Simulation summary

Within GAM, substitutional phosphorus on the tellurium site (site 1 of 5) in monoclinic Cd5 Se1 Te5 Zn1 in No. 8 (1 out of 15) (remark: doubtful: it includes the strain energy of another functional's geometry) is found to have a substitution energy of 1.6 eV. A (001)-oriented surface of tetragonal lithium hexafluorostannate (Li₂SnF₆) in No. 136 (thickness t = 4.6 Å) was studied in HSE06, where its ionization potential equals 10.4 eV. monoclinic Ni2 Te3 V1 in No. 11 was studied in LDA (remark: doubtful: it includes the strain energy of another functional's geometry), where its formation energy equals -0.3 eV/atom. Within PBEsol, the (0001) surface of MgPd4Sn2 in R-3m (21.7 Å film) is found to have a work function of 4.4 eV. Within HSE06, a 2D sheet of rhombohedral Bi2 Ge1 S4 in No. 166 (1-layer) is found to have a calculated smallest direct gap of 1.645 eV and a hole mass (harmonic mean over directions) of 1.050 m_e. Within r²SCAN, a neutral selenium antisite on the titanium site (site 1 of 3) in trigonal C2 Se2 Ti3 Zr1 in No. 156 (32-atom supercell, referenced to the pure elements) is found to have a formation energy of 6.0 eV. Within PBEsol, hexagonal Mg1 Rh2 in No. 194 is found to have an elastic constant C33 of 287.3 GPa, an elastic constant C44 of 35.01 GPa, a Poisson's ratio (Hill average) of 0.346, a longitudinal speed of sound in a polycrystal of 5.532 km/s, a transverse speed of sound in a polycrystal of 2.685 km/s and an elastic Debye temperature of 360.1 K. Within MS0, LaCu3O4 in Pm-3n is found to have a density of states within about 0.4 eV of the Fermi level of 0.396 states/eV per atom.